DFT results

At the rev-vdW-DF2//r²SCAN+rVV10 level, the etch step (*O)3Si(OH) + HF(g) + NH3(g) → (*O)3SiF + H2O(g) + NH3(g) (HF replacing OH, with NH3 as the proton's relay) on α-quartz SiO2(10-10) with 7.6 vicinal silanols per 100 Å² (1.31 nm² cell) (remark: r2SCAN+rVV10 missed its lab check on barriers; a higher saddle may lie on the way; the saddle covers only a later part of the step; the saddle covers only part of the step) shows an E(TS) − E(adsorbed products) of 0.64 eV.

According to r²SCAN+rVV10, NH2 adsorbed on hydroxylated monoclinic ZrO2(-111), with 2.3 terminal OH, 2.3 bridging OH and 2.3 H2O per nm² (coverage 0.75 per nm², intact) has a surface distortion energy of 0.18 eV, an energy cost of distorting the adsorbate from its free geometry to its adsorbed geometry of 0.02 eV, an interaction energy between the distorted adsorbate and distorted surface of -1.28 eV, a nonlocal vdW term of the adsorption energy of -0.15 eV, a ΔZPVE upon adsorption of 0.13 eV and a highest-frequency harmonic mode of the adsorbate of 3520 1/cm.

At the PBE0-D3(BJ)/SMD//B3LYP-D4 level, the aqueous cleavage of the Ge-Ge bond of Ge(GeH3)(OH)2-GeH3 (a cluster model of germanium) by F⁻ (1 further explicit water, etchant at 1 mol/L, associative path) (remark: this method missed its lab check; the change with temperature is unreliable; with so few waters the barrier may be far off; ωB97M-V's barriers for Ge and SiGe are far above those from measured etch rates) shows a decadic logarithm of the Eyring–Polanyi rate per bond in s⁻¹ at 80 °C with etchant at 1 mol dm⁻³ of 0.3.

According to r2SCAN, an O atom (bonded to 2 In and 2 Zn; 2.72 Å from the defect) at an O vacancy holding one H (charge +1; as H on metal; the missing O was bonded to 1 In and 3 Zn; nearest metals Zn at 1.7 Å, Zn at 2.0 Å, Zn at 2.3 Å, In at 2.8 Å and In at 3.1 Å) in non-crystalline In-Zn oxide of metal composition In:Zn = 1:2 (remark: not checked against measurements; a learned potential made the glass; includes a lasting rearrangement of the glass; without the cell's charged background, about 0.2 eV higher per unit of positive charge; with the core hole its sign may differ) has an initial-state O 1s core-level binding energy shift relative to the O average in the defect-free film of 0.35 eV and a defect-induced initial-state shift in the O 1s binding energy of the same atom of 0.08 eV.